Calculated properties

According to r2SCAN on r2SCAN+rVV10 geometries, a surface Hf atom (bonded to 6 O, and to O of the adsorbate; 3.2 Å below the adsorbate-free surface's top heavy atom) beside intact adsorbed iPrOH on amorphous HfO₂ with 6.7 OH groups/nm² (adsorbed at an areal density of 0.84/nm²) (remark: one small patch, and a learned potential made the glass) has a Bader charge of Hf (ground state) of 2.63 e and a Bader charge of Hf (with the core hole, counting its charge) of 2.78 e.